Computed values

[r²SCAN+U] cubic TiV₂O₄ [Fd3̄m, No. 227], at T = 300 K: frequency below which phonons contribute 50% of κL in 100 nm grains = 130 cm^-1, frequency below which phonons contribute 90% of κL in 100 nm grains = 274 cm^-1
[r2SCAN meta-GGA] monoclinic La₂ScVS₆ [P2₁/c, No. 14], at T = 600 K: frequency below which phonons contribute 50% of κL in 100 nm grains = 53 cm^-1, frequency below which phonons contribute 90% of κL in 100 nm grains = 222 cm^-1